According to HSE06 hybrid DFT, Y on Hf's site in HfSiO4 (I41/amd) (charge 0, spin 1/2, about C1 symmetry, nucleus: Si with 4 O at 1.60 to 1.66 Å, 1.66 Å from the atom with the most spin) (remark: the defect's images may have set the spin's place; the isotropic part lacks core polarization) has an isotropic hyperfine interaction with the ²⁹Si nucleus of 23.6 MHz and an anisotropic part b of the silicon-29 hyperfine interaction (where A∥ = a + 2b) of -0.84 MHz.